Computed values

DFT-HSE06 run on zinc-blende SiGe in F-43m, P on Ge's site next to a vacancy of Si, an ordered alloy, charge 0, spin 1/2, about Cs symmetry, nucleus: Ge with 3 Si at 2.40 Å, with the most spin (remark: the isotropic part lacks core polarization) finished: principal ⁷³Ge hyperfine value (smallest in size) = -150 MHz, principal ⁷³Ge hyperfine value (middle in size) = -150 MHz, principal ⁷³Ge hyperfine value (largest in size) = -213 MHz
DFT-HSE06 run on diamond-cubic Ge in Fd-3m, vacancy of Ge, at the measured lattice, charge -2, spin 1, about C3v symmetry, nucleus: Ge with 3 Ge at 2.49 to 2.51 Å, with the most spin, mean of 3 alike (remark: the ground state is unsure; probably depends on the cell's size; sensitive to the k-mesh; the isotropic part lacks core polarization) finished: principal ⁷³Ge hyperfine value (smallest in size) = -91.2 MHz, principal ⁷³Ge hyperfine value (middle in size) = -91.6 MHz, principal ⁷³Ge hyperfine value (largest in size) = -106 MHz
DFT-HSE06 run on GaN, Ga monovacancy neighboring a Ge-on-Ga substitution, charge +1, spin 3/2, about C1 symmetry, nucleus: Ge with 4 N at 1.81 to 1.90 Å, part of the defect, 5.13 Å from the atom with the most spin (remark: the ground state is unsure; the isotropic part lacks core polarization) finished: principal ⁷³Ge hyperfine value (smallest in size) = 0.80 MHz, principal ⁷³Ge hyperfine value (middle in size) = 0.83 MHz, principal ⁷³Ge hyperfine value (largest in size) = 0.85 MHz
DFT-HSE06 run on alpha-quartz GeO2, O monovacancy neighboring an O monovacancy, charge -1, spin 1/2, about C2 symmetry, nucleus: Ge with 3 O at 1.80 to 1.82 Å, 2.74 Å from the atom with the most spin, mean of 2 alike (remark: the isotropic part lacks core polarization) finished: principal ⁷³Ge hyperfine value (smallest in size) = -416 MHz, principal ⁷³Ge hyperfine value (middle in size) = -417 MHz, principal ⁷³Ge hyperfine value (largest in size) = -435 MHz